According to HSE06 ΔSCF, a Si atom (bonded to 3 O at 1.61 to 1.65 Å and 1 Si at 2.49 Å; 1.2 Å from the defect's centre; 5.6 Å into the amorphous SiO2 from the interface) at an O vacancy (charge 0; 5.2 Å into the amorphous SiO2 from the interface) in a stack of structural model 2 of SiO2 on (001)-oriented Si (remark: atoms' shifts narrowly missed their lab check; one small model of the interface; the frozen core made Si's shifts 12% too large in test molecules) has a Si 2p core-level shift (CLS) referenced to the same atom in the defect-free cell of -0.61 eV.